Calculated properties

crystal  space group  theory  result
Heusler HfRu2Sn  -  r²SCAN  density 12.66 g/cm³; cohesive energy 6.25 eV/atom; states at Fermi level 0.034 per eV per atom
Zn6GeO8  P-42m  r²SCAN  volume 12 Å³ per atom